Calculated properties

compound  space group  functional  shear modulus of elasticity [GPa]  Young's modulus of elasticity [GPa]  experimental value
monoclinic zirconium dioxide (ZrO2)  C2/m  r²SCAN  38  102  ZrO2 (monoclinic, P21/c): shear modulus = 96 GPa (polycrystal, 298 K); ZrO2 (phase not stated): Young's modulus = 210 GPa (ceramic)
triclinic La4SbO4I  P-1  r2SCAN+D4  34  88  -